Calculated properties

According to r2SCAN+rVV10 on rev-vdW-DF2 geometries, an ordered monolayer of the amine C10H6F17N (R-NH2 → RNH2*, R = 1H,1H,2H,2H-perfluorodecyl) on pristine (0001) face of the α polymorph of Al2O3 (2.04 molecules per nm², 2 per cell) (remark: this kind of calculation missed its lab check; such changes were mostly too negative) has a coating-induced vacuum level shift without band bending of -0.83 eV.
According to r2SCAN+rVV10 on rev-vdW-DF2 geometries, an ordered monolayer of the carboxylic acid C7H6O2 (R-COOH → RCOO* + ½ H2, R = phenyl) on clean TiN(100) (3.2 molecules per nm², 2 per cell) (remark: this kind of calculation missed its lab check; such changes were mostly too negative) has a work function difference (coated minus uncoated) of -0.01 eV.
At the r2SCAN+rVV10 on rev-vdW-DF2 geometries level, an ordered monolayer of the phosphonic acid C2H7O3P (R-PO(OH)2 → RPO3H* + ½ H2, R = ethyl) on bare Cu(111) (5.21 molecules per nm², 2 per cell) (remark: this kind of calculation missed its lab check; such changes were mostly too negative) shows a work function difference (coated minus uncoated) of -1.28 eV.
According to rev-vdW-DF2, an ordered monolayer of the sulfonic acid C12H26O3S (R-SO3H → RSO3* + H*, R = dodecyl, H* on a surface anion) on clean (-111) surface of monoclinic ZrO2 (4.51 molecules per nm², 2 per cell) (remark: this kind of calculation missed its lab check; such changes were mostly too negative) has a coating-induced vacuum level shift without band bending of -0.44 eV.
At the optB88-vdW on rev-vdW-DF2 geometries level, an ordered monolayer of the carboxylic acid C19H38O2 (R-COOH → RCOO* + ½ H2, R = octadecyl) on bare Mo(110) (3.58 molecules per nm², 1 per cell) (remark: this kind of calculation missed its lab check; such changes were mostly too negative; noisy by about 0.05 eV; a carboxylate has bent over, and binds through its carbon too) shows a work function difference (coated minus uncoated) of -0.82 eV.
At the BEEF-vdW on rev-vdW-DF2 geometries level, an ordered monolayer of the phosphonic acid C6H7O3P (R-PO(OH)2 → RPO3H* + ½ H2, R = phenyl) on bare Ta(110) (5.21 molecules per nm², 2 per cell) (remark: this kind of calculation missed its lab check; such changes were mostly too negative; a proton has passed between the heads, so the equation gives their average form) shows a work function difference (coated minus uncoated) of -2.83 eV.
According to rev-vdW-DF2, an ordered monolayer of the thiol C7H8S (R-SH → RS* + ½ H2, R = benzyl) on bare W(110) (4.72 molecules per nm², 2 per cell) (remark: this kind of calculation missed its lab check; such changes were mostly too negative) has a work function difference (coated minus uncoated) of -1.60 eV.
According to BEEF-vdW on rev-vdW-DF2 geometries, an ordered monolayer of the alcohol C12H26O (R-OH → RO* + ½ H2, R = dodecyl) on bare Ru(0001) surface (4.54 molecules per nm², 2 per cell) (remark: this kind of calculation missed its lab check; such changes were mostly too negative) has a work function difference (coated minus uncoated) of -1.89 eV.
According to BEEF-vdW on rev-vdW-DF2 geometries, an ordered monolayer of the thiol C12H26S (R-SH → RS* + H*, R = dodecyl, H* on a surface anion) on bare rutile TiO2(110) (5.23 molecules per nm², 2 per cell) (remark: this kind of calculation missed its lab check; sensitive to the slab's thickness; such changes were mostly too negative; not every molecule is bonded to the surface; protons moved, so the layer isn't quite the equation's product) has a coating-induced vacuum level shift without band bending of -0.82 eV.
At the r2SCAN+rVV10 on rev-vdW-DF2 geometries level, an ordered monolayer of the phosphonic acid C10H6F17O3P (R-PO(OH)2 → RPO3H* + H*, R = 1H,1H,2H,2H-perfluorodecyl, H* on a surface anion) on clean (001) surface of monoclinic HfO2 (1.9 molecules per nm², 1 per cell) (remark: this kind of calculation missed its lab check; such changes were mostly too negative; protons moved, so the layer isn't quite the equation's product; includes a rearrangement of the surface; the reference surface relaxed to a lower form) shows a coating-induced vacuum level shift without band bending of -0.80 eV.
At the rev-vdW-DF2 level, an ordered monolayer of the amine C18H39N (R-NH2 → RNH2*, R = octadecyl) on bare Co(0001) surface (4.76 molecules per nm², 1 per cell) (remark: this kind of calculation missed its lab check; such changes were mostly too negative) shows a work function difference (coated minus uncoated) of -2.97 eV.
According to optB88-vdW on rev-vdW-DF2 geometries, an ordered monolayer of the amine C10H6F17N (R-NH2 → RNH2*, R = 1H,1H,2H,2H-perfluorodecyl) on bare Cu2O(111) (1.61 molecules per nm², 1 per cell) (remark: this kind of calculation missed its lab check; such changes were mostly too negative; a non-stoichiometric surface may be more stable; includes a rearrangement of the surface; the reference surface relaxed to a lower form) has a coating-induced vacuum level shift without band bending of -0.97 eV.
At the r2SCAN+rVV10 on rev-vdW-DF2 geometries level, an ordered monolayer of the alkyne C8H6 (Si-H* + R-C≡CH → Si-CH=CHR*, R = phenyl) on Si(111) with a full monolayer of atomic H in atop positions (3.91 molecules per nm², 2 per cell) (remark: this kind of calculation missed its lab check; such changes were mostly too negative) shows a coating-induced vacuum level shift without band bending of -0.94 eV.
At the BEEF-vdW on rev-vdW-DF2 geometries level, an ordered monolayer of the silanetriol C11H24O3Si (O-H* + R-Si(OH)3 → O-Si(OH)2R* + H2O, R = undec-10-enyl) on α-quartz SiO2(0001) surface with a geminal silanol density of 9.7 nm⁻² (3.25 molecules per nm², 2 per cell) (remark: this kind of calculation missed its lab check; such changes were mostly too negative; the silanes aren't cross-linked; includes a rearrangement of the surface) shows a coating-induced vacuum level shift without band bending of -0.55 eV.
At the optB88-vdW on rev-vdW-DF2 geometries level, an ordered monolayer of the carboxylic acid C9H18O2 (R-COOH → RCOO* + ½ H2, R = octyl) on bare Ag(111) surface (5.56 molecules per nm², 2 per cell) (remark: this kind of calculation missed its lab check; such changes were mostly too negative; noisy by about 0.05 eV) shows a work function difference (coated minus uncoated) of -0.27 eV.
At the optB88-vdW on rev-vdW-DF2 geometries level, an ordered monolayer of the aminosilane C10H17NSi (O-H* + R-SiMe2(NMe2) → O-SiMe2R* + HNMe2, R = phenyl) on β-Si3N4(0001) substrate with 6.0 OH sites/nm² and 6.0 NH sites/nm² (2 molecules per nm², 1 per cell) (remark: this kind of calculation missed its lab check; such changes were mostly too negative) shows a coating-induced vacuum level shift without band bending of -1.11 eV.
At the BEEF-vdW on rev-vdW-DF2 geometries level, an ordered monolayer of the phosphonic acid C8H19O3P (R-PO(OH)2 → RPO3* + H2, R = octyl) on bare Au(111) surface (3.43 molecules per nm², 1 per cell) (remark: this kind of calculation missed its lab check; such changes were mostly too negative; without the herringbone reconstruction) shows a work function difference (coated minus uncoated) of 0.23 eV.
According to rev-vdW-DF2, an ordered monolayer of the amine C12H27N (R-NH2 → RNH2*, R = dodecyl) on clean (001) surface of monoclinic WO3 (3.69 molecules per nm², 2 per cell) (remark: this kind of calculation missed its lab check; such changes were mostly too negative) has a coating-induced vacuum level shift without band bending of -1.99 eV.
At the r2SCAN+rVV10 on rev-vdW-DF2 geometries level, an ordered monolayer of the thiol C2H6S (R-SH → RS* + ½ H2, R = ethyl) on bare Ni(111) surface (4.81 molecules per nm², 1 per cell) (remark: this kind of calculation missed its lab check; such changes were mostly too negative) shows a work function difference (coated minus uncoated) of -2.00 eV.